Computed values

* Zr3GeN (Cmcm, #63), scandium substituting for zirconium (Sc_Zr) (14-fold site), 1 in 18: r2SCAN+SOC substitution energy 0.14 eV
* TiNbCN (C2/m), W substituting for Ti (next to 5 C and 1 N), 1 in 12: PBEsol (remark: doubtful) substitution energy 2.38 eV
* TiTa4Mo5 (P4/mmm, #123), hafnium substituting for titanium (Hf_Ti), 1 in 4: r2SCAN+SOC (remark: doubtful: it includes the strain energy of another functional's geometry) substitution energy 0.20 eV
* lanthanum zinc titanate (La2ZnTiO6) (P21/c, #14), chlorine substituting for oxygen (Cl_O) (site 3 of 3), 1 in 24: MACE-MPA-0 (machine-learned potential) substitution energy 2.81 eV
* yuanjiangite (AuSn), nickel substituting for gold (Ni_Au), 1 in 16: HSE06 (remark: doubtful: it includes the strain energy of another functional's geometry) substitution energy -0.20 eV
* Ag2CuVTe4 (P-42m, #111), cobalt substituting for copper (Co_Cu), 1 in 4: rMS-RPBEl (remark: doubtful: it includes the strain energy of another functional's geometry) substitution energy 0.31 eV
* pyrite-type lead dioxide (Pa-3, #205), iridium substituting for lead (Ir_Pb), 1 in 8: r2SCAN+rVV10 substitution energy 0.52 eV
* zinc silicate-V (Imma, #74), boron substituting for silicon (B_Si), 1 in 4: BEEF-vdW substitution energy 3.87 eV
* D019 WIr3 (P63/mmc, #194), palladium substituting for tungsten (Pd_W), 1 in 6: HSE06 (remark: doubtful: it includes the strain energy of another functional's geometry) substitution energy 2.15 eV
* YSc4O (Cmcm), Ta substituting for Y, 1 in 4: PBEsol (remark: doubtful: it relaxed to a cell whose proportions differ from the given one's by over 8%) substitution energy 0.33 eV
* In2Al2PAs3 (Amm2, #38), tin substituting for arsenic (Sn_As) (site 1 of 2), 1 in 12: AM05 (remark: doubtful: it includes the strain energy of another functional's geometry) substitution energy 1.88 eV
* cadmium diarsenide (CdAs2) (I4122, #98), zinc substituting for cadmium (Zn_Cd), 1 in 8: revTPSS (remark: doubtful: it includes the strain energy of another functional's geometry) substitution energy 0.01 eV
* Sc4AgCu (P4/mmm, #123), cadmium substituting for copper (Cd_Cu), 1 in 4: PBEsol substitution energy 0.13 eV
* BaLaRu2Ge2 (P4mm, #99), nickel substituting for ruthenium (Ni_Ru), 1 in 8: r2SCAN+rVV10 substitution energy 0.26 eV
* YPd5Al2 (Fmmm, #69), gallium substituting for aluminum (Ga_Al), 1 in 8: r2SCAN substitution energy 0.65 eV
* Ti2Ta2Ru3Cu (R3m, #160), platinum substituting for copper (Pt_Cu), 1 in 4: HSE06 substitution energy -1.11 eV